thermal ALD of Ru on Ru(10-15) from Ru(EtCp)(dmpd), then O2, then H2, doses: 10 Pa for 2 s then 100 Pa for 10 s then 100 Pa for 10 s, with 5 s purges, dmpd: 2,4-dimethylpentadienyl by a mean-field microkinetic model on optB88-vdW//rev-vdW-DF2 (worse than guessing on published processes) (remark: this model missed its lab check; every site acts as a step edge in the model; the precursor already loosens a ligand as it lands; the model has no sink for the precursor's carbon, so any that stays limits growth; no sign that the precursor is stable) → highest temperature of the ALD window, scanned from 50 to 400 °C 400 °C
thermal ALD Rh on Rh(100), pulse sequence Rh(CH2CHCH2)(CO)2 → O2 → H2, doses: 10 Pa for 2 s then 100 Pa for 10 s then 100 Pa for 10 s, with 5 s purges by a mean-field microkinetic model on r²SCAN+rVV10//rev-vdW-DF2 (worse than guessing on published processes) (remark: this model missed its lab check; the model has no sink for the precursor's carbon, so any that stays limits growth; no sign that the precursor is stable; saturation is unsure, as dense layers rebuild the surface) → highest temperature of the ALD window, scanned from 50 to 400 °C 400 °C